First-principles data

| Formula | System | Functional | Remark | Energy change of the surface reaction, each species adsorbed on its own [eV] |
|---|---|---|---|---|
| reaction CH3C(CH2)CHC(CH3)CH2O* → dmpd* + O* on Ru(10-11) | dmpd: 2,4-dimethylpentadienyl | rev-vdW-DF2 | not checked against measurements | -1.19 |